Calculated properties

| formula | space group | functional | result |
|---|---|---|---|
| Au6Pd2Y | C2/m, #12 | DFT-r2SCAN | mean net atomic charge of Y from Bader analysis 1.82 e; mean net atomic charge of Pd from Bader analysis -0.17 e; mean net atomic charge of Au from Bader analysis -0.25 e |
| TmNiGe3 | Cmmm | DFT-r2SCAN | mean net atomic charge of Tm from Bader analysis 1.63 e; mean net atomic charge of Ni from Bader analysis -0.57 e; mean net atomic charge of Ge from Bader analysis -0.35 e |
| FrNbS4Tl2 | I-42m, #121 | r²SCAN+rVV10 | mean net atomic charge of Fr from Bader analysis 0.81 e; mean net atomic charge of Tl from Bader analysis 0.61 e; mean net atomic charge of Nb from Bader analysis 1.91 e; mean net atomic charge of S from Bader analysis -0.98 e |
| Ni2PdPtTe6 | R3, #146 | DFT-r2SCAN | mean net atomic charge of Ni from Bader analysis 0.15 e; mean net atomic charge of Pd from Bader analysis -0.14 e; mean net atomic charge of Pt from Bader analysis -0.43 e; mean net atomic charge of Te from Bader analysis 0.05 e |
| PaZrI6 | P-31m | r²SCAN+rVV10 | mean net atomic charge of Pa from Bader analysis 1.83 e; mean net atomic charge of Zr from Bader analysis 1.58 e; mean net atomic charge of I from Bader analysis -0.57 e |
| Cu2Ir7LaY2 | R-3m, #166 | DFT-r2SCAN | mean net atomic charge of La from Bader analysis 1.64 e; mean net atomic charge of Y from Bader analysis 1.77 e; mean net atomic charge of Ir from Bader analysis -0.76 e; mean net atomic charge of Cu from Bader analysis 0.08 e |
| CuIr2Y2 | Immm, #71 | DFT-r2SCAN | mean net atomic charge of Y from Bader analysis 1.69 e; mean net atomic charge of Ir from Bader analysis -1.59 e; mean net atomic charge of Cu from Bader analysis -0.20 e |
| I8In3Rb3Sr | R-3m, #166 | r²SCAN+rVV10 | mean net atomic charge of Rb from Bader analysis 0.82 e; mean net atomic charge of Sr from Bader analysis 1.54 e; mean net atomic charge of In from Bader analysis 0.65 e; mean net atomic charge of I from Bader analysis -0.74 e |
| MgPt2Sr2 | Immm, #71 | DFT-r2SCAN | mean net atomic charge of Sr from Bader analysis 1.30 e; mean net atomic charge of Mg from Bader analysis 1.30 e; mean net atomic charge of Pt from Bader analysis -1.95 e |
| Ag3Ca2Ge4In | P-4m2, #115 | DFT-r2SCAN | mean net atomic charge of Ca from Bader analysis 1.45 e; mean net atomic charge of Ag from Bader analysis -0.45 e; mean net atomic charge of In from Bader analysis 0.36 e; mean net atomic charge of Ge from Bader analysis -0.48 e |
| Am3MnNaO12Ti3 | P1, #1 | r²SCAN+U | mean net atomic charge of Na from Bader analysis 0.89 e; mean net atomic charge of Mn from Bader analysis 1.57 e; mean net atomic charge of Am from Bader analysis 2.09 e; mean net atomic charge of Ti from Bader analysis 2.35 e; mean net atomic charge of O from Bader analysis -1.31 e |
| LiDyTe2 | P-3m1 | r²SCAN+rVV10 | mean net atomic charge of Li from Bader analysis 0.90 e; mean net atomic charge of Dy from Bader analysis 1.75 e; mean net atomic charge of Te from Bader analysis -1.32 e |